Q: What does HSE give for Nb$_2$Pt (space group I4/mcm)?
A: The bulk modulus is 234 GPa.

Task: estimate the PET-OMAD-S (machine-learned potential) result for ordered KI$_{1.5}$Cl$_{0.5}$ (space group P$\bar{1}$).
Answer: bulk modulus 9 GPa

Task: estimate the GGA-PBEsol result for Mg$_2$NbRh$_4$In (space group P4/mmm).
Answer: bulk modulus 173 GPa

Task: estimate the DFT-LDA result for Al$_2$NP (space group P$\bar{4}$m2).
Answer: bulk modulus 130 GPa

Q: What does GGA-PBEsol give for ScTi$_3$N$_4$ (space group Cmmm)?
A: The bulk modulus is 278 GPa.

Q: What does PET-OMat-S (machine-learned potential) give for LaScNiCu (space group Amm2)?
A: The bulk modulus is 59 GPa.

Q: What does GGA-PBEsol give for CsMgAgTe$_2$ (space group I$\bar{4}$m2)?
A: The bulk modulus is 23 GPa.

Task: estimate the GGA-PBEsol result for ordered Ba$_{0.5}$Sr$_{0.5}$Cu$_2$ (space group P6/mmm).
Answer: bulk modulus 49 GPa

Q: What does SevenNet-l3i5 (machine-learned potential) give for Y$_6$LuScO$_2$ (space group Fm$\bar{3}$m)?
A: The bulk modulus is 75 GPa.

Q: What does GGA-PBEsol give for NaC$_2$N$_2$Br (space group C2/m)?
A: The bulk modulus is 18 GPa.

Q: What does GGA-PBEsol give for BeCu$_2$SiTe$_4$ (space group I$\bar{4}$2m)?
A: The bulk modulus is 62 GPa.

Task: estimate the rVV10 result for TiPtS3Se (space group P3m1).
Answer: bulk modulus 45 GPa

Task: estimate the PET-OMAD-S (machine-learned potential) result for BaFe$_2$P$_2$ (space group I4/mmm).
Answer: bulk modulus 78 GPa

Task: estimate the PET-OMAD-S+D3(BJ) (machine-learned potential) result for ordered In$_{0.8}$Ga$_{0.2}$P (space group Imm2).
Answer: bulk modulus 73 GPa

Q: What does GGA-PBEsol give for Gd$_3$ScN (space group Pm$\bar{3}$m)?
A: The bulk modulus is 72 GPa.

Task: estimate the PET-OMat-S+D3(BJ) (machine-learned potential) result for RbKCu2Se2 (space group P-3m1).
Answer: bulk modulus 41 GPa